First-principles data

Calculations on CdHg3SeS2Te in Cm, monoclinic with r²SCAN+SOC yield an enthalpy of mixing ΔH_mix from the R3m end members CdHg3Se3Te and CdHg3S3Te of 2.139 meV atom⁻¹.